Calculated properties

Task: estimate the r2SCAN+rVV10 result for the (10-1) surface of C5H6O6U [P21/c] (ending in half a plane of O over H (out of HCO2), O (out of UH2C3O2), half a plane of H, UH2C3O (out of UH2C3O2), CO, CO2 (out of HCO2), H, half a plane of O and H).
Answer: surface formation energy 0.39 J m-2

Task: estimate the DD-RSH-CAM result for interstitial H in HgCd3Cl8 [R-3m].
Answer: (1+/1−) level relative to the valence band maximum 3.88 eV and (1+/1−) level's depth below the conduction band minimum 1.54 eV

Task: estimate the r2SCAN result for the (111) facet of antiperovskite CuCo3N (terminated by N over Co3Cu).
Answer: electron work function 5.60 eV

Task: estimate the r2SCAN result for the (011) facet of Cr2Na2O7 [P-1, No. 2] (terminated by O over O and 2 O, from the bulk band edges).
Answer: ionization potential (IP) 7.97 eV